compound & symmetry & method & result \\
\hline
monoclinic CoLiS$_3$U & P2$_1$/m & DFT-r2SCAN & formation energy -1.33 eV/atom \\
C6H6N4 & P21/c & r²SCAN+rVV10 & C 2p PDOS per atom integrated over occupied states 2.7; occupied C 2p band center relative to the valence band maximum -5.61 eV; H 1s PDOS per atom integrated over occupied states 0.6; occupied H 1s band center relative to the valence band maximum -7.73 eV; N 2p PDOS per atom integrated over occupied states 3.6; occupied N 2p band center relative to the valence band maximum -5.24 eV \\
orthorhombic K$_2$S$_5$Th$_2$ & Cmce & r²SCAN+rVV10 & volume per atom 26.1 Å³ per atom \\
BiPdTe & Pmn21 & r²SCAN+rVV10 & formation energy -0.34 eV/atom \\
hexagonal AsNiPd & P$\bar{6}$2m & DFT-r2SCAN & average atomic basin volume of nickel from Bader analysis 11.0 Å3; average atomic basin volume of palladium from Bader analysis 15.5 Å3; average atomic basin volume of arsenic from Bader analysis 14.9 Å3 \\
monoclinic Gd$_4$NiO$_4$Se$_4$ & C2/m & DFT-r2SCAN & energy above the ground-state hull 96 meV per atom; E$_{coh}$ 5.79 eV/atom; crystal density 7.28 g/cm^3 \\
rhombohedral AlCr$_2$GaO$_6$ & R3 & r²SCAN+U & band-gap shift per unit pressure 12.3 meV/GPa; calculated bandgap volume deformation potential α$_V$ -2.92 eV; calculated dE_g^dir/d ln V -3.01 eV; relative change in magnetic moment per unit volumetric strain, (dM/M)/(dV/V) 0.16; bulk modulus under hydrostatic loading 238 GPa \\
tetragonal AlInSc$_6$ & P4/mmm & DFT-r2SCAN & saturation magnetic polarisation J$_s$ 0.24 T; P(E$_F$) 65 % \\
BaAcMnO4 & I4mm & r²SCAN+U & interband imaginary permittivity ε″ at 3 eV 0.76; interband imaginary permittivity ε″ at 5 eV 1.3 \\
rhombohedral BCa$_2$Ni$_6$P & R$\bar{3}$m & DFT-r2SCAN & L* value 78; CIELAB a* -1; CIELAB b* 6; chroma in the CIE L*a*b* colour space 6 \\
tetragonal MgPt$_2$Sb$_2$Zr & I$\bar{4}$2d & DFT-r2SCAN & elastic stiffness constant C$_{11}$ 185 GPa; elastic stiffness constant C$_{12}$ 92.2 GPa; elastic stiffness constant C$_{13}$ 89.6 GPa; elastic stiffness constant C$_{33}$ 185 GPa; elastic stiffness constant C$_{44}$ 66.1 GPa; elastic stiffness constant C$_{66}$ 61.1 GPa \\
orthorhombic In$_5$Sc$_6$Ti & Cmmm & DFT-r2SCAN & total magnetic moment per atom 0.30 μB per atom \\
trigonal CGaMnV & P$\bar{3}$m1 & DFT-r2SCAN & saturation magnetic polarisation J$_s$ 0.61 T; P(E$_F$) -36 % \\
Mg8AuZn2 & Immm & DFT-r2SCAN & Au 5d PDOS per atom integrated over occupied states 9.8; E$_F$-referenced center of mass of the occupied Au 5d partial DOS -5.21 eV; Zn 3d PDOS per atom integrated over occupied states 10; E$_F$-referenced center of mass of the occupied Zn 3d partial DOS -7.57 eV \\
Sc2Co2Zn & C2/c & DFT-r2SCAN & elastic stiffness constant C$_{44}$ 31.9 GPa; elastic stiffness constant C$_{55}$ 39.8 GPa; elastic stiffness constant C$_{66}$ 38.0 GPa; elastic stiffness constant C$_{15}$ -20.8 GPa; elastic stiffness constant C$_{25}$ 2.9 GPa; elastic stiffness constant C$_{35}$ 3.9 GPa \\
trigonal AgCl$_6$K$_2$Rh & P$\bar{3}$m1 & r²SCAN+rVV10 shifted to the HSE06 gap & n$_{⊥c}$ (λ = 589 nm) 1.89; c-axis refractive index at 589 nm 1.92 \\